Computed values

| Crystal | Symmetry | System | Theory | Calculated band gap Eg [eV] |
|---|---|---|---|---|
| AlAuS₂ (001) | C2/c | 14.6 Å thin film | HSE12s | 2.3 |
| CsIF | I4/mmm | - | HSE12 | 3.4 |